First-principles data

orthorhombic Ta2Nb2CN3 (space group Amm2) / MACE-MPA-0 (machine-learned potential) / mean atomic volume: 11.1 Å^3/atom
tetragonal Cs2TlTaSe4 (space group I-42m) / DD-r2SCANH / computed minimum direct band gap: 4.111 eV
tetragonal In2BiP (space group P-4m2) / TPSS / mixing enthalpy with respect to F-43m InP and F-43m InBi: 79.90 meV atom⁻¹
hexagonal CeAgGe (space group P63mc) / GAM (remark: doubtful: it relaxed to a cell whose proportions differ from the given one's by over 8%) / formation energy from the elements: -0.39 eV atom⁻¹
rhombohedral Pb3Ge4 (space group R-3m) / LDA / DOS near E_F (about ±0.4 eV): 0.171 states/eV per atom
tetragonal BaAuZn2Si (space group I4mm) / r²SCAN / e-ph resistivity at room temperature (I ∥ ab): 23.59 μΩ-cm / phonon-limited electrical resistivity ρ_c at room temperature: 18.03 μΩ-cm / EPC constant λ: 0.480 / electron mean free path at room temperature: 7.739 nm
monoclinic PdNb2S6 (space group C2/m) / rVV10 / mean atomic volume: 20.0 Å^3/atom
Na3InI5Cl (space group P1) / r²SCAN / mean atomic volume: 36.0 Å^3/atom